At the PBEsol level, a (111) film of Cs2MnBr6 (about 12 Å thick (on the ordered crystal's own axes), with K for the outermost Cs) shows a VBM depth below vacuum of 6.19 eV.
According to r2SCAN, the (10$\bar{1}$0) surface of hexagonal CaCuBi [P6$_{3}$mc, no. 186] (15.9 Å thick layer) has a VBM depth below vacuum of 3.80 eV.
At the LDA level, a film, in (010) orientation, of KLi$_{2}$Sb (~14 Å thick, indexed on the ordered crystal's axes, outermost Li replaced by In) shows a VBM depth below vacuum of 4.21 eV.
At the r2SCAN+D3(BJ) level, the (1 0 0) surface of tetragonal Mg$_{2}$Zn$_{3}$S$_{5}$ [I$\bar{4}$m2, no. 119] (3.9 Å thick layer) shows a VBM depth below vacuum of 6.58 eV.
According to r2SCAN, a 2D slab of monoclinic SnHfSe$_{3}$ [P2$_{1}$/m, no. 11] (N = 2 layers) has a VBM depth below vacuum of 5.05 eV.
According to PBEsol, the (1 0 0) surface of orthorhombic Cd$_{4}$HgSSe$_{4}$ [Imm2, no. 44] (6.4 Å thick layer) has a VBM depth below vacuum of 5.54 eV.
According to HSE06, a film, in (11$\bar{2}$0) orientation, of KRhF$_{6}$ (~8 Å thick) has a VBM depth below vacuum of 9.75 eV.
According to LDA, a sheet of ZrTiS4 [P2/m] (2 layers) has a VBM depth below vacuum of 6.25 eV.
According to HSEsol+SOC, the (1 1 0) surface of cubic NaTl$_{2}$AlF$_{6}$ [Fm$\bar{3}$m, no. 225] (8.8 Å thick layer) has a VBM depth below vacuum of 7.54 eV.
At the TASK level, a sheet of Ge2SeTe (under +0.75% of biaxial strain in its plane) (remark: doubtful) shows a VBM depth below vacuum of 4.04 eV.
At the LDA level, the (0 1 0) surface of monoclinic Ba$_{2}$MgAl$_{2}$As$_{4}$ [C2/m, no. 12] (4.0 Å thick layer) shows a VBM depth below vacuum of 3.78 eV.
At the r2SCAN level, the (0 1 0) surface of orthorhombic SrN$_{6}$ [Fddd, no. 70] (8.6 Å thick layer) shows a VBM depth below vacuum of 5.75 eV.
At the N12 level, the (1 0 0) surface of high-pressure uranium trioxide (5.2 Å thick layer) shows a VBM depth below vacuum of 7.66 eV.
At the PBEsol level, the (1 0 0) surface of orthorhombic Ag$_{2}$GeS$_{2}$Te [Imm2, no. 44] (4.1 Å thick layer) shows a VBM depth below vacuum of 5.18 eV.
At the WC level, a (010) film of BeHg4Te5 (about 9 Å thick (on the ordered crystal's own axes), with S for the outermost Te) shows a VBM depth below vacuum of 5.39 eV.
According to AM05, the (1 1 0) surface of monoclinic CaZnP [C2/m, no. 12] (3.7 Å thick layer) has a VBM depth below vacuum of 3.48 eV.